Calculated properties

(001)-oriented polar orthorhombic ZrO2 (space group Pca2_1) between short-circuited (110)-oriented tungsten electrodes, 8 cation planes thick, bcc W strained to fit the film, abrupt single-domain model, polarization counted from cubic fluorite, with 1 O removed for each outermost cation at its top interface / PBEsol with a finer k-mesh on r²SCAN+rVV10 geometries (remark: not checked against measurements) / up-polarity energy with respect to down polarity: 0.37 J m⁻²
wurtzite AlN(0001) thin-film capacitor with its top and bottom Pt(111) electrodes shorted together, 8 cation planes thick, fcc Pt strained to fit the film, abrupt single-domain model, with 2/3 N added for each outermost cation at its top interface / PBEsol with a finer k-mesh on r²SCAN+rVV10 geometries (remark: not checked against measurements; an electrode reconstructed) / up-polarity energy with respect to down polarity: -0.92 J m⁻²
wurtzite Al0.67Sc0.33N(0001) thin-film capacitor with its top and bottom Mo(110) electrodes shorted together, 8 cation planes thick, ordered alloy with zigzag chains of the rarer cation, bcc Mo strained to fit the film, single domain, with Mg in place of all the outermost cations at its top interface / PBEsol with a finer k-mesh on r²SCAN+rVV10 geometries (remark: not checked against measurements; an interface reacted) / up-polarity energy with respect to down polarity: 0.82 J m⁻²